DFT results

When F at the O position (F_{O}) in Bi2SrO4 (space group C2/m) (Wyck. 4i, x/a = 0.33, y/b = 0, z/c = 0.58) is calculated with HSE06 (remark: further charges may be stable), the (1+/1-) level relative to the valence band maximum is 3.18 eV and the (1+/1-) level's depth below the conduction band minimum is 0.60 eV. We ran HSE06 on the (01-12) NASICON-type MnTi4P6O24 surface (P-terminated, with 2 O beneath, from the bulk band edges) and found that its electron affinity is 6.3 eV. We ran r2SCAN with HSE06 band edges on Ge vacancy in LaGeBO5 (space group P31) (in the growth that favours it most) and found that its formation energy (charge -4, Fermi level at VBM) is 14.95 eV. We ran r2SCAN+rVV10 on the (010) C14H12CdN8S2 surface (space group P-1) (H-terminated, with H and C beneath, from the bulk band edges) and found that its electron affinity is 3.8 eV.